Q: What does HSE06 give for CoTi2Te4 [C2/m]?
A: The theoretical band gap E_g is 0.00 eV.

Q: What does HSE06 give for orthorhombic B2OTi3 [#71]?
A: The theoretical band gap E_g is 0.00 eV.

Q: What does HSE06 give for trigonal ordered CdBe2Se1.5Te1.5 [#156]?
A: The theoretical band gap E_g is 1.28 eV.

Task: estimate the HSE06 result for tetragonal O5Ti4 [#87] (biaxial ε_∥ = +1%, (100) plane).
Answer: theoretical band gap E_g 0.00 eV

Task: estimate the PBEsol result for monoclinic ordered Mg0.2Cd0.4Hg0.4Te [#12] (8 GPa).
Answer: theoretical band gap E_g 0.00 eV

Q: What does HSE06 give for Hf3CoBi [P21/m]?
A: The theoretical band gap E_g is 0.00 eV.

Task: estimate the HSE06 result for tetragonal Co8Pt [#139].
Answer: theoretical band gap E_g 0.00 eV

Q: What does HSE06 give for trigonal N2SbU2 [#164]?
A: The theoretical band gap E_g is 0.00 eV.

Measurements on LaF3 (P-3c1) find a band gap of 9.7 eV.
Q: What does HSE06 give for hexagonal lanthanum(III) fluoride (LaF3) [#194]?
A: The theoretical band gap E_g is 9.61 eV.

Task: estimate the r2SCAN result for trigonal Al5As3InP3 [#156].
Answer: theoretical band gap E_g 0.96 eV

Task: estimate the PBEsol result for tetragonal FeInNZn2 [#123] (remark: not the ground state).
Answer: theoretical band gap E_g 0.00 eV

Task: estimate the HSE06 result for tetragonal GaHgSe2 [#140] (2 GPa).
Answer: theoretical band gap E_g 0.00 eV

Q: What does HSE06 give for V2Ni12Si7 [P-3]?
A: The theoretical band gap E_g is 0.00 eV.

Task: estimate the HSE06 result for tetragonal Co2PtSc [#123] (↑↓↑↓ spin order).
Answer: theoretical band gap E_g 0.00 eV

Q: What does MS0 give for HgScAlSe2Te2 [C2]?
A: The theoretical band gap E_g is 1.13 eV.

Q: What does AM05+SOC give for monoclinic Fe5Mn2Pd3 [#10] (remark: doubtful)?
A: The theoretical band gap E_g is 0.00 eV.

Q: What does r²SCAN+D3(BJ) give for monoclinic C2H8MgN2O4S2 [#14] (4 GPa)?
A: The theoretical band gap E_g is 4.40 eV.

Task: estimate the HSE06+D3 result for La4SiGeBr4 [P2/m] (+1.2% shear strain between [100] and [010]).
Answer: theoretical band gap E_g 0.69 eV

Q: What does HSE06 give for tetragonal cobalt(III) oxyfluoride (CoOF) [#92] (spiral magnetic structure, 90° turn angle)?
A: The theoretical band gap E_g is 1.89 eV.

Measurements on unstrained Mo (Im-3m) find a band gap of 0 eV (a metal, no gap).
Task: estimate the AM05 result for body-centered cubic molybdenum (biaxial ε_∥ = -1.5%, (111) plane).
Answer: theoretical band gap E_g 0.00 eV

Q: What does r²SCAN+D3(BJ) give for C4H12Br4FeP [F-43m] (+2% biaxial strain in the (001) plane, other dimensions held)?
A: The theoretical band gap E_g is 1.89 eV.

Task: estimate the r2SCAN result for RbHf2Cl6 [P-31m].
Answer: theoretical band gap E_g 0.00 eV

Task: estimate the PBEsol result for tetragonal CLa2Mg2Sb2 [#139].
Answer: theoretical band gap E_g 0.00 eV

Q: What does r2SCAN give for monoclinic AsBiSb2Sc4 [#10] (0.5 GPa)?
A: The theoretical band gap E_g is 0.00 eV.